Computed values

At the r2SCAN+rVV10 level, a-S-Ge-Si (10 at.% Ge and 5 at.% Si, balance S) (remark: a learned potential made the glass) shows an average Born effective charge of Ge of 2.36 e, an average Born effective charge of S of -0.42 e and an average Born effective charge of Si of 2.43 e.
According to r2SCAN+rVV10, a-HfAlON (36.2 at.% Hf, 2.7 at.% Al, 30.6 at.% O and 30.6 at.% N) (remark: a learned potential made the glass) has an average Born effective charge of Al of 2.96 e, an average Born effective charge of Hf of 4.88 e, an average Born effective charge of N of -3.31 e and an average Born effective charge of O of -2.71 e.
At the r2SCAN+rVV10 level, amorphous tantalum silicon aluminum titanium oxide (Ta₀.₅₃Si₀.₂₁Al₀.₁₃Ti₀.₁₃O₂.₂) (remark: a learned potential made the glass) shows an average Born effective charge of Al of 3.25 e, an average Born effective charge of O of -2.21 e, an average Born effective charge of Si of 3.82 e, an average Born effective charge of Ta of 5.71 e and an average Born effective charge of Ti of 4.52 e.
At the r2SCAN+rVV10 level, amorphous hafnium scandium zirconium silicon oxide (Hf₀.₅₉Sc₀.₁₇Zr₀.₁₅Si₀.₀₉O₁.₉₁₅) (remark: a learned potential made the glass) shows an average Born effective charge of Hf of 4.95 e, an average Born effective charge of O of -2.43 e, an average Born effective charge of Sc of 3.77 e, an average Born effective charge of Si of 3.56 e and an average Born effective charge of Zr of 5.01 e.
According to r2SCAN+rVV10, amorphous silicon aluminum strontium oxide (Si₀.₄₂Al₀.₃₄Sr₀.₂₄O₁.₅₉) (remark: a learned potential made the glass) has an average Born effective charge of Al of 2.64 e, an average Born effective charge of O of -1.73 e, an average Born effective charge of Si of 3.04 e and an average Born effective charge of Sr of 2.44 e.
According to r2SCAN+rVV10, amorphous Zn67Ga26In7 oxide (remark: a learned potential made the glass) has an average Born effective charge of Ga of 2.83 e, an average Born effective charge of In of 3.13 e, an average Born effective charge of O of -2.02 e and an average Born effective charge of Zn of 2.09 e.
According to r2SCAN+rVV10, amorphous Si-doped HfO₂ (7 cation % Si) (remark: a learned potential made the glass) has an average Born effective charge of Hf of 4.96 e, an average Born effective charge of O of -2.43 e and an average Born effective charge of Si of 3.66 e.
At the r2SCAN+rVV10 level, amorphous As18Se82 (remark: a learned potential made the glass) shows an average Born effective charge of As of 1.64 e and an average Born effective charge of Se of -0.36 e.
At the r2SCAN+rVV10 level, amorphous Si74Sr26 oxide (remark: a learned potential made the glass) shows an average Born effective charge of O of -1.69 e, an average Born effective charge of Si of 3.12 e and an average Born effective charge of Sr of 2.41 e.
At the r2SCAN+rVV10 level, melt-quenched amorphous 29.9Al2O3–49.4ZrO2–20.8HfO2 (mol%) (remark: a learned potential made the glass) shows an average Born effective charge of Al of 2.98 e, an average Born effective charge of Hf of 4.83 e, an average Born effective charge of O of -2.28 e and an average Born effective charge of Zr of 4.97 e.
According to r2SCAN+rVV10, a-AlHfSiON (25.1 at.% Al, 11.7 at.% Hf, 5 at.% Si, 32.6 at.% O and 25.6 at.% N) (remark: a learned potential made the glass) has an average Born effective charge of Al of 2.81 e, an average Born effective charge of Hf of 4.47 e, an average Born effective charge of N of -2.58 e, an average Born effective charge of O of -2.22 e and an average Born effective charge of Si of 3.13 e.
At the r2SCAN+rVV10 level, a-Te-Ge-As (25 at.% Ge and 24 at.% As, balance Te) (remark: a learned potential made the glass) shows an average Born effective charge of As of 0.36 e, an average Born effective charge of Ge of 1.94 e and an average Born effective charge of Te of -1.11 e.
According to r2SCAN+rVV10, amorphous zirconium barium oxide (Zr₀.₅₆Ba₀.₄₄O₁.₅₆) (remark: a learned potential made the glass) has an average Born effective charge of Ba of 2.75 e, an average Born effective charge of O of -2.44 e and an average Born effective charge of Zr of 4.62 e.
At the r2SCAN+rVV10 level, amorphous Bi68Nb20Ti12 oxide (remark: a learned potential made the glass) shows an average Born effective charge of Bi of 4.21 e, an average Born effective charge of Nb of 5.80 e, an average Born effective charge of O of -2.61 e and an average Born effective charge of Ti of 4.90 e.
According to r2SCAN+rVV10, melt-quenched amorphous 40.4ZnO–31.9GeO2–21.3WO3–6.4Ga2O3 (mol%) (remark: a learned potential made the glass) has an average Born effective charge of Ga of 3.09 e, an average Born effective charge of Ge of 3.44 e, an average Born effective charge of O of -1.84 e, an average Born effective charge of W of 4.76 e and an average Born effective charge of Zn of 2.28 e.
According to r2SCAN+rVV10, amorphous Zn43In33Sn24 oxide (remark: a learned potential made the glass) has an average Born effective charge of In of 3.24 e, an average Born effective charge of O of -2.10 e, an average Born effective charge of Sn of 3.94 e and an average Born effective charge of Zn of 2.15 e.